Calculated properties

r2SCAN on HSE06 geometries predicts that C on O's site next to Ga on In's site in bixbyite In2O3 [Ia-3] (charge +3, spin 1/2, on the In site with 6 O at a mean 2.19 Å, about C1 symmetry, nucleus: In with 5 O at 2.06 to 2.17 Å, 3.53 Å from the atom with the most spin) (remark: probably depends on the cell's size; the isotropic part lacks core polarization) has an isotropic ¹¹⁵In hyperfine coupling a of 538 MHz and an axial ¹¹⁵In hyperfine coupling b (A∥ = a + 2b) of 5.19 MHz.
HSE06 ΔSCF on r2SCAN geometries predicts that an O atom (neighbours In at 2.07 Å (which has 5 O), Zn at 2.08 Å (4 O), In at 2.12 Å (5 O); 2.0 Å from the defect) at an O vacancy with one H 3.5 Å away (charge -1; as H on metal; the missing O was bonded to 3 In and 1 Zn; the metals nearest to the vacant site are Zn at 1.5 Å, Zn at 1.7 Å, Zn at 1.8 Å, Zn at 2.4 Å and Zn at 3.2 Å) in amorphous InGaZnO4 (remark: not checked against measurements; a learned potential made the glass; metals trap two of the electrons, and in HSE06 such forms are almost never as stable as charge +1; includes a lasting rearrangement of the glass; without the cell's charged background, about 0.2 eV higher per unit of positive charge) has a core-level O 1s binding-energy shift (relative to its element's mean in the defect-free film) of -1.24 eV.
rev-vdW-DF2 predicts that CH3I adsorbed on the Si-terminated HfSi(210) surface (b < c < a) has a shortest bond from adsorbate I to surface Hf of 2.93 Å, a C-H bond length within the adsorbate of 1.09 Å and a C-I bond length within the adsorbate of 2.19 Å.
DFT-r2SCAN gives an O atom (bonded to 2 In and 1 Ga at 1.90 to 2.16 Å) in amorphous 3:2:1 indium-gallium-zinc oxide (sample 4, generated by quenching, no defect introduced) (remark: such values missed their lab check; a learned potential made the glass) a quadrupole coupling C_Q of ¹⁷O of 3.87 MHz and a field-gradient asymmetry η of 0.49.
DFT-r2SCAN gives cleavage through a sheet of Pb on Rh sites in the (111) plane of Rh [Fm-3m] (4.0 Pb per nm² or 1 per 4 primitive cells of the plane, neutral cell, cut between atomic planes 2.19 Å apart) (remark: r2SCAN probably overstates the clean faces' magnetism) a largest atomic magnetic moment (at a rigid opening of 2.2 Å) of 0.42 μB and a largest atomic magnetic moment (rigidly separated, far apart) of 0.41 μB.
r2SCAN ΔSCF on r2SCAN+rVV10 geometries gives a Cl atom (in Cl3OW; bonded to W, and to 2 Mo of the surface) of reacted WOCl4 (split into Cl3OW (on Mo) and Cl (on Mo)) on bare Mo(110) slab (θ = 0.89 nm⁻²) (remark: its lab check passed, but had no case like this; other products may be lower) a core-level Cl 2p3/2 binding energy (from the Fermi level, calibrated to one measured line) of 199.76 eV.
HISS gives a Ti dopant on a Si site in sinoite (Si2N2O) (total magnetization (μB): 0 for q = 0, 1 for q = -1) (remark: such values missed their lab check) a vertical emission energy if radiative (electron capture at charge 0) of 1.88 eV, a vertical photoionization energy (electron release from charge -1) of 3.98 eV, a vertical emission energy if radiative (hole capture at charge -1) of 3.45 eV and a vertical photoionization energy (hole release from charge 0) of 5.55 eV.
DFT (LDA) gives a CuInP2S6-type monolayer of CuLaP2S6 (relaxed from a polar start, dipole pointing down) (remark: not checked against measurements; another form is lower than the polar one) a valence band maximum relative to the vacuum above of -6.298 eV and a conduction band minimum relative to the vacuum above of -4.330 eV.